Simulation summary

HSE06 predicts that the (11-20) facet of Bi1 Br6 Hg1 Rb1 (P312, #149) (11.0 Å film) has a calculated E_gap of 3.87 eV.
LDA predicts that the (001) facet of Cr4 S8 Sn1 (F-43m, #216) (10.0 Å film) has an electronic density of states near the Fermi level (within about 0.2 eV) of 0.323 states/eV per atom, a spin polarization around the Fermi energy of 71.97 % and a largest atomic spin magnetic moment of 2.861 μB.
r²SCAN predicts that mercury incorporated on the gallium sublattice in Al1 Ga1 Pt2 Zr2 (P-6m2, #187) (1 in 6) has a unit cell dimension a of 4.484 Å, a c-axis lattice parameter of 5.999 Å, a ⟨dNN⟩ (dopant site, 3-fold coordination) of 2.711 Å and a relative change in volume per atom of 0.823 %.
HSE12 predicts that Co1 Nb1 Ta1 (Fmmm, #69) has a calculated E_gap of 0.00 eV.
TM predicts that Cu has an electronic density of states near the Fermi level (within about 0.4 eV) of 0.298 states/eV per atom.
MACE-MPA-0 (machine-learned potential) gives the (110) facet of Fe1 Nb2 Pd1 (P4/mmm, #123) (4.0 Å film) an E_surf of 1.90 J m-2.
optB88-vdW predicts that Ti2WCo3Ge3 (Amm2) (remark: doubtful: it includes the strain energy of another functional's geometry) has a heat of formation of -0.34 eV per atom.
r²SCAN gives a neutral oxygen vacancy defect (next to 1 In and 2 Sn) in Ga2 In2 O8 Sn1 (C2/m, #12) (39-atom cell, from the pure elements) a defect formation enthalpy ΔHf of 3.94 eV.